{"formula": "Fe6PtPd5", "sg": "P4/mmm", "case": "-2.4% uniaxial strain along [100]", "xc": "r²SCAN", "magnetization M [Bohr magnetons per atom]": 1.7}
{"formula": "Sr2HfRuO6", "sg": "C2/m", "case": "+1% biaxial strain in the (100) plane", "xc": "GGA-PBEsol", "magnetization M [Bohr magnetons per atom]": 0.2}